DFT results

With r2SCAN, we obtain for InAlP2 (P-4m2) with 3.12% of the P sites occupied by Te (6.8×10²⁰ cm⁻³) (ordered alloy, periodic array of neutral dopants, at the undoped r2SCAN lattice, site symmetry mm2) (remark: not checked against measurements) a mean NN distance dNN of Te of 2.759 Å, a distance from Te to its closest neighboring atom of 2.684 Å, a longest bond length around Te of 2.834 Å, a deviation of the tellurium position from the ideal site of 0.04 Å and a mean NN distance dNN of the replaced atom (undoped host) of 2.463 Å.